Computed values

Within r2SCAN, Co interstitial migration in monoclinic InGaZnO4 [#10] (with its cations ordered, path: the lowest for long-range travel along one line, charge +2) (remark: a rival form or path lies close; the supercell may bias an open shell's anisotropy; not checked against measurements) is found to have a dE_m/dε for in-plane biaxial strain, (001) plane (ε > 0 in tension) of -78 meV/% and a change in migration barrier per unit tensile strain, uniaxial stress along [100] of -49 meV/%.
Within PBEsol on r2SCAN+rVV10 geometries, a freestanding (101)-oriented tetragonal ZrO2 (P42/nmc) thin film with a thickness of 5 cation layers (6 adsorbed H2O per face per 45 Å² surface unit cell, indices based on a 3.6 × 3.6 × 5.2 Å unit cell) (remark: the same calculation in r2SCAN+rVV10 missed its lab check) is found to have a surface energy γ (mean of both faces, relative to the crystal and free H2O at 0 K) of -0.9 J m-2 and an adsorption energy per H2O relative to the bare film (negative if favorable) of -0.992 eV.
The reaction Si-OH + H2 → Si-H + H2O of one molecule with one Si-OH bond in a-SiO2 with OH:Si = 1:6 (Si36O75H6 cell) (for one reaction site picked to give a low-energy transition state, where O joining 1 H and 1 Si at 118° is displaced from Si bonded to 4 O, breaking a 1.62 Å bond) was studied in r2SCAN+rVV10 (remark: the glass is a bond-switching model), where its calculated HOMO–LUMO gap at Γ of the initial molecule-free cell equals 6.28 eV, its calculated Γ-point electronic gap of the cell in the initial state (molecule in place, not yet reacted) equals 6.22 eV, its calculated Eg (Γ point, TS) equals 5.23 eV and its calculated Γ-point band gap of the product supercell equals 6.37 eV.
the intermediate in the aqueous cleavage of the Si-Si bond of Si(AsH2)(SiH3)(OH)-SiH3 (a cluster model of silicon with arsenic) by HF (3 further explicit waters, etchant at 1 mol/L, associative path; at this point: adduct) was studied in ωB97M-V/SMD//B3LYP-D4, where its bond order (Wiberg) of the Si–Si linkage to the departing fragment equals 0.93, its IAO partial charge of the central Si equals 0.87 e, its partial charge on the leaving silicon from intrinsic atomic orbital analysis equals 0.32 e and its bond order (Wiberg) of the new Si–F linkage equals 0.39.
Within HISS, an O vacancy with added H near the interface of amorphous Al2O3 on β-Ga2O3(-201) (depth in a-Al2O3 = 1.1 Å, relative to interface 1) (remark: one site in one model; shallow levels aren't counted; the passivant doesn't stay bonded at the defect; a nearby site is lower; a lower state of another sort isn't counted) is found to have a stable charge with the Fermi level at the VBM of β-Ga2O3 of 3 e and a stable charge with the Fermi level at the CBM of β-Ga2O3 of 1 e.
the gas-phase reaction HfCpCl3 + SiCl(OSiH3)3 → HfCl4 + Si(OSiH3)3(cyclo[CHCHCHCHCH]) (second reactant: a molecular model of a chloride; surface modeled: silica) was studied in ωB97X-D3(BJ), where its entropy of the singlet transition state relative to the separated reactants at 298 K and 1 bar equals -259.8 J/(mol K) and its ΔE_ZPE (singlet TS minus separated reactants) equals 4.1 kJ/mol.
Within r2SCAN, Cl interstitial migration in bixbyite In2O3 [#206] (path: the lowest for long-range travel, charge -1) (remark: not checked against measurements) is found to have a lowest eigenvalue of the saddle-point elastic dipole tensor relative to the orientation-averaged ground state (positive for lattice expansion) of -6.2 eV, an intermediate principal value of the saddle-point elastic dipole tensor relative to the orientation-averaged ground state (positive = expansive) of -4.5 eV and a maximum eigenvalue of the elastic dipole difference P_saddle − ⟨Pgs⟩, with ⟨ ⟩ the average over orientations (positive = expansive) of 2.2 eV.
A Zn atom (neighbours O at 1.92, 1.95 and 2.00 Å; nearest metal Zn at 2.93 Å; 1.85 Å from the defect) at an O vacancy (charge +1; the missing O was bonded to 1 Ga and 3 Zn; nearest metals Ga at 1.8 Å, Zn at 1.9 Å, Zn at 2.1 Å, Zn at 2.6 Å and Zn at 3.3 Å) in amorphous In-Ga-Zn-O (In:Ga:Zn = 1:3:6) was studied in LAK on r2SCAN geometries (remark: not checked against measurements; a learned potential made the glass; the isotropic part lacks core polarization; this form is never the stable one in HSE06), where its A_iso(⁶⁷Zn) equals 126 MHz, its ⁶⁷Zn HFC tensor principal value of least magnitude equals 117 MHz, its zinc-67 principal hyperfine parameter A of intermediate magnitude equals 120 MHz and its largest-magnitude principal value of the ⁶⁷Zn hyperfine tensor equals 143 MHz.